First-principles data

r²SCAN+rVV10 predicts that wurtzite AlN alloyed with Ca and Ti at 16.7% and 16.7% of the cation sites, respectively ((0001) film at -2% biaxial strain, one quasi-random Al32Ca8Ti8N48 cell, uniform polarization reversal through the layered hexagonal structure) (remark: this method missed its lab check; real films switch at far lower fields) has a theoretical intrinsic coercivity from the steepest slope of the polarization-reversal path, forward of 40.8 MV/cm and a homogeneous-switching coercive field from the path's steepest slope, backward of 40.3 MV/cm. harmonic transition-state theory on r²SCAN+rVV10//rev-vdW-DF2 predicts that the surface reaction cyclo[CH2CH2CHCHCH](ads) → CpH(ads) + H(ads) on Ni2Al3(10-11) with Al termination (remark: the same calculation in rev-vdW-DF2 missed its lab check on barriers) has a log10 k_fwd (s⁻¹) at 200 °C of 2.3, a log10 k_fwd (s⁻¹) at 300 °C of 4.2, a log10 k_fwd (s⁻¹) at 400 °C of 5.6 and a log10(k_rev/s⁻¹) at 300 °C, per site at unit coverages of 2.4. PBEsol ΔSCF on r²SCAN+rVV10 geometries predicts that a surface In atom (bonded to 5 O; 1.5 Å below the adsorbate-free surface's top heavy atom) beside the adsorbed product of the step O-H* + GaEt3 → O-GaEt2* + C2H6 on hydroxylated bixbyite In2O3(111) surface with 3.4 bridging OH groups per nm² (coverage 0.56 per nm²) (remark: its lab check passed, but had no case like this; its calibration, in a metal, may not carry over; the product may have lower forms) has a BE(In 3d5/2) relative to E_vac of the surface prior to adsorption (single-line experimental calibration) of 448.67 eV. r²SCAN on HSE06 geometries predicts that a niobium substitutional on magnesium (Nb_{Mg}) in B1 MgO (charge +2, spin 1/2, about D4h symmetry, nucleus: Nb with 6 O at 2.00 to 2.09 Å, part of the defect and with the most spin) has a local spin population from Voronoi analysis of 0.752 electrons. ωB97X-D3(BJ) predicts that gaseous BH(tBu)2⁻ (doublet, anion of: bis(tert-butyl)borane) (remark: more diffuse functions might bind the anion more; the ion is at best metastable) has a zero-point energy of 6.906 eV. rev-vdW-DF2 predicts that an ordered monolayer of the phosphonic acid C6H7O3P (R-PO(OH)2 → RPO3* + H2, R = phenyl) on clean RuAl(110) (3.19 molecules per nm², 2 per cell) (remark: r2SCAN+rVV10's magnetism here may be an artefact; the molecules pull a cation off the surface, and may etch it) has an average number of bonds to the surface of 3.5 per molecule, an average distance from the adsorbate's O to the surface Al atoms it is bonded to of 1.84 Å and a bond length between the molecule's anchoring O atom and the substrate Ru of 2.23 Å. r²SCAN+rVV10 gives the band of the Mo-F stretch of F bonded to Mo and W (4 modes per cell) at the reacting site before the step WF5* → WF4* + F* (earlier: WF6 dissociates at its bond to F) on clean Mo(110) surface (1.1 nm² cell) (remark: not checked against measurements) an infrared intensity I_⊥ (per cell, field perpendicular to the surface plane) of 7.8 km/mol. HSE06 on r²SCAN geometries predicts that an H atom (of a hydroxyl; nearest O at 0.969 and 2.29 Å; its O has Zn at 2.03 Å (which has 5 O), Zn at 2.05 Å (4 O), In at 2.26 Å (6 O)) at interstitial H (charge +1; as a hydroxyl; nearest metals Zn at 2.4 Å, Zn at 2.4 Å, Zn at 2.5 Å, Zn at 2.6 Å and In at 2.8 Å) in amorphous In-Zn oxide (In:Zn = 1:2) (remark: such values missed their lab check, which had only other elements; a learned potential made the glass) has a ²H NMR quadrupolar coupling parameter C_Q of 0.294 MHz and an asymmetry η_Q of the quadrupole coupling tensor of 0.01.